Calculated properties

## asymmetric (2 3̄ 5)/(1̄ 0 1̄) boundary between MnP-type NiSi grains misoriented by 104° with carbon in interstitial boundary sites, site ranked 133 of 147 from the most stable by a learned potential, 0.79 solute atoms per nm²
LAK + Landauer transport results
remark: the same calculation in r2SCAN missed its lab check on pure metals' clean boundaries; may depend on the cell's size; may not be converged
additional specific resistance due to the solute: 0.27 fΩ m²
specific resistance: 2.28 fΩ m²
electron reflection coefficient R (mean), (2 3̄ 5) side incidence: 56.1 %
electron reflection coefficient R (mean), (1̄ 0 1̄) side incidence: 59.1 %
area-normalised Landauer conductance, G/A: 0.2522 ×10¹⁵ S/m²